Computed values

compound, symmetry, theory, result
Y3CuGeS7, P6_3, r²SCAN, ⟨q_Bader⟩(Y) 2.05 e; ⟨q_Bader⟩(Cu) 0.38 e; ⟨q_Bader⟩(Ge) 1.44 e; ⟨q_Bader⟩(S) -1.14 e
TaPd2Se3, P2_1/m, r2SCAN+rVV10, ⟨q_Bader⟩(Pd) -0.11 e; ⟨q_Bader⟩(Ta) 1.74 e; ⟨q_Bader⟩(Se) -0.51 e
Ir2In2B, Immm, r²SCAN, ⟨q_Bader⟩(Ir) -0.92 e; ⟨q_Bader⟩(In) 0.78 e; ⟨q_Bader⟩(B) 0.27 e
C12H12Cl4N2Pd, P-1, r2SCAN+rVV10, ⟨q_Bader⟩(N) -1.36 e; ⟨q_Bader⟩(H) 0.20 e; ⟨q_Bader⟩(Pd) 0.68 e; ⟨q_Bader⟩(C) 0.17 e; ⟨q_Bader⟩(Cl) -0.57 e
Sb4As2Se3, C2/m, r2SCAN+rVV10, ⟨q_Bader⟩(Sb) 0.73 e; ⟨q_Bader⟩(As) -0.44 e; ⟨q_Bader⟩(Se) -0.68 e
NaCd2CrF8, Cmmm, r2SCAN+U, ⟨q_Bader⟩(Na) 0.91 e; ⟨q_Bader⟩(Cd) 1.53 e; ⟨q_Bader⟩(Cr) 2.08 e; ⟨q_Bader⟩(F) -0.76 e
MnTeO2, R-3m, r2SCAN+U, ⟨q_Bader⟩(Mn) 1.62 e; ⟨q_Bader⟩(Te) 0.96 e; ⟨q_Bader⟩(O) -1.29 e
Pd2AuIn2, P4/mbm, r²SCAN, ⟨q_Bader⟩(Pd) -0.55 e; ⟨q_Bader⟩(Au) -0.41 e; ⟨q_Bader⟩(In) 0.75 e
LaPd5Sn2, Immm, r²SCAN, ⟨q_Bader⟩(La) 1.63 e; ⟨q_Bader⟩(Pd) -0.51 e; ⟨q_Bader⟩(Sn) 0.47 e
AuIn2, P2_1/m, r²SCAN, ⟨q_Bader⟩(Au) -1.01 e; ⟨q_Bader⟩(In) 0.50 e
potassium difluoroiodate, Pca2_1, r²SCAN, ⟨q_Bader⟩(K) 0.90 e; ⟨q_Bader⟩(I) 2.82 e; ⟨q_Bader⟩(O) -1.14 e; ⟨q_Bader⟩(F) -0.73 e
TbZn3, Pnma, r²SCAN, ⟨q_Bader⟩(Tb) 1.48 e; ⟨q_Bader⟩(Zn) -0.49 e